RS-DDH run on thoreaulite (SnTa2O6), under 10 GPa finished: theoretical VBM–CBM gap = 3.15 eV
DFT (r2SCAN) run on Al5Ga3As8 in Cm, Cm chemical order, 58% hetero-pairs finished: V/N = 22.8 Å^3/atom